First-principles data

r²SCAN run on ThCoSi [I4₁md] finished: density = 9.15 g/cm^3, E_coh = 5.73 eV per atom, electronic DOS g(E_F) = 0.679 per eV per atom
r²SCAN run on Sr₂La₂Mn₃AlSi₄B₁₂ [C2] finished: energy advantage of parallel spin alignment over the best alternative arrangement = -103 meV per magnetic atom
r²SCAN run on Mn₂HgCd [I4/mmm] finished: shear modulus μ = 28 GPa, elastic modulus = 76 GPa
r2SCANh run on NaCd₂AuS₄ [Cmmm] finished: V/N = 20.9 Å³/atom
r²SCAN run on BaRh₂Ge₂As₄ [P1̄] finished: ΔE_f = -0.36 eV per atom
r²SCAN run on LiSr₃RuO₆ [R3̄c] finished: theoretical band gap = 1.62 eV
r²SCAN run on LaMg₂ScO₅ [Cmcm] finished: ΔE_f = -3.32 eV per atom
r²SCAN run on GaHfN [P3m1] finished: density = 10.11 g/cm^3, signed distance to the hull of all other phases (positive above) = 227 meV/atom, E_coh = 5.72 eV per atom, electronic DOS g(E_F) = 0.27 per eV per atom
r2SCAN+rVV10 run on Fe2CuAuP2 [P21/m] finished: magnetization M = 0.04 Bohr magnetons per atom
r2SCAN+rVV10 run on LaVS₄ [P1̄] finished: ΔE_f = -1.55 eV per atom
r²SCAN run on YMnC₂ [Pnma] finished: shear modulus μ = 92 GPa, elastic modulus = 231 GPa
r²SCAN run on Mg5Cu2As4 [P-4m2], (110) surface finished: surface energy per unit area = 0.64 J/m2
r²SCAN run on Mn₈Co₁₆Si₇B [Fm3̄m] finished: shear modulus μ = 124 GPa, elastic modulus = 317 GPa
r2SCAN+U run on Cu5MnO4 [C2/m] (remark: the magnetic order is undecided) finished: magnetization M = 0.00 Bohr magnetons per atom
r2SCAN+rVV10 run on InGaSe [P-3m1] finished: ΔE_f = -0.44 eV per atom
r²SCAN run on LiMn₂Co₂Sb₂ [P4̄m2] finished: maximum atomic magnetic moment μ_max = 3.69 μ_B, μ_0M = 0.78 T, magnitude of the spin polarization at the Fermi level = 83 %, energy advantage of parallel spin alignment over the best alternative arrangement = 53 meV per magnetic atom
r²SCAN run on Sr₄ScTaO₈ [Cmmm] finished: V/N = 14.7 Å³/atom
r²SCAN run on La₃Ru₇ [P6̄] finished: density = 9.13 g/cm^3, signed distance to the hull of all other phases (positive above) = 77 meV/atom, E_coh = 5.66 eV per atom, electronic DOS g(E_F) = 0.73 per eV per atom
r²SCAN run on ZrNiCu₂ [I4/mmm] finished: V/N = 13.8 Å³/atom
HSE run on Si₃N₄ (silicon nitride) [Pnma] finished: theoretical band gap = 4.96 eV [observed: Si3N4 (amorphous): band gap 5.0 eV (approximate value)]
r2SCAN+U disordered spins run on Fe₂VO₅ [C2/c], transition: Néel finished: mean-field Néel temperature T_N from disordered spin configurations = 398 K
r²SCAN run on Ni₂Pd₃Au [Amm2] (remark: the magnetic order is undecided) finished: magnetization M = 0.43 Bohr magnetons per atom
r2SCAN+rVV10 run on MoSbS₄ [P1̄] finished: V/N = 21.1 Å³/atom
r2SCAN+U run on MnPoO₃ [Pnma] finished: K_0 = 106 GPa
r²SCAN run on NbO₂ (niobium dioxide) [P2₁/c], (011) surface finished: surface energy per unit area = 1.12 J/m2
r²SCAN run on Ca₃RuInP₄ [Cc] finished: ΔE_f = -0.89 eV per atom
PBEsol+DMFT at 600 K with a fixed double counting, paramagnetic run on Y₃Fe₄Ni₂Ge₆ [I4/mmm], double counting: fixed, bands: pbesol, kelvin: 600 finished: gap in the paramagnetic DMFT spectral function = 0.0 eV, DMFT quasiparticle mass enhancement m*/m_b = 1.67, DMFT Sommerfeld coefficient per mole of formula units = 57.9 mJ/(mol K²), largest long-lived local moment along one axis in paramagnetic DMFT = 0.71 μ_B, largest DMFT instantaneous on-site magnetic moment (z component) = 1.87 μ_B
r²SCAN run on Cr₄AlC₃ [P6₃/mmc] finished: maximum atomic magnetic moment μ_max = 1.73 μ_B, μ_0M = 0.00 T, magnitude of the spin polarization at the Fermi level = 11 %, energy advantage of parallel spin alignment over the best alternative arrangement = -46.1 meV per magnetic atom
r2SCANh run on PdTiO₄ [P2/c] finished: ΔE_f = -1.83 eV per atom
r2SCAN+rVV10 run on RaAgSb [P6₃/mmc] finished: theoretical smallest valence-to-conduction band separation at the same k-point = 0.57 eV
the learned potential PET-MAD, at its own relaxed structure and not DFT's run on NbZnAlSi [I-4m2] finished: volume V after geometry optimisation with a machine-learned force field = 14.89 Å³/atom, MLFF-predicted E_form after MLFF relaxation = -0.351 eV per atom, energy relative to competing phases from a machine-learning potential at its own optimized geometries = 54 meV/atom
r²SCAN run on Ni3TlBiS2 [R-3m] finished: K_0 = 77 GPa